crystal	symmetry	case	method	remark	result
Nd4Sr3O9	#9	-	r²SCAN+rVV10	4f levels left out	calculated band gap 4.4 eV
Ti2SrRaO6	#123	(100)-oriented surface	r²SCAN	-	surface energy 1.1 J/m^2